Task: estimate the r²SCAN result for BiInO3 (Pna21).
Answer: longest In–neighbour distance in the first coordination sphere 2.292 Å

Q: What does HSE06 give for Ca4Cu4Sb3As (I4mm, tetragonal)?
A: The formation enthalpy is -0.79 eV atom⁻¹.